[r2SCAN-D4//ωB97X-D3(BJ)] the gas-phase dissociation InHFCl → InFCl + H (remark: not checked against measurements): bond dissociation energy (BDE) at 0 K = 2.75 eV
[r2SCAN-D4//ωB97X-D3(BJ)] gas-phase dissociation SiMe2(tBu) → SiMe(tBu) + CH3 (remark: not checked against measurements): bond dissociation energy (BDE) at 0 K = 2.84 eV
[B2GP-PLYP-D3(BJ)//ωB97X-D3(BJ)] the gas-phase dissociation Si(NMe2)2(OMe) → Si(NMe2)2 + OCH3 (remark: not checked against measurements): bond dissociation energy (BDE) at 0 K = 2.94 eV
[PBE0-D3(BJ)//ωB97X-D3(BJ)] gas-phase dissociation GeMe2(iPr) → GeMe2 + iPr (remark: not checked against measurements; a structure keeps a stray imaginary mode): bond dissociation energy (BDE) at 0 K = 1.78 eV
[ωB97M-V//ωB97X-D3(BJ)] gas-phase bond fission of TaCl3Br yielding TaCl2Br + Cl (remark: not checked against measurements; a ground state's spin is unsure): bond dissociation energy (BDE) at 0 K = 4.45 eV
[PBE0-D3(BJ)//ωB97X-D3(BJ)] gas-phase dissociation SiPh → Si + Ph (remark: not checked against measurements): bond dissociation energy (BDE) at 0 K = 3.53 eV
[r2SCAN-D4//ωB97X-D3(BJ)] gas-phase dissociation Co(MeCp)H → CoH + MeCp (remark: not checked against measurements): bond dissociation energy (BDE) at 0 K = 3.18 eV
[ωB97M-V//ωB97X-D3(BJ)] the gas-phase dissociation IrCp(CO)(OH2) → Ir(CO)(OH2) + Cp (remark: not checked against measurements): bond dissociation energy (BDE) at 0 K = 2.85 eV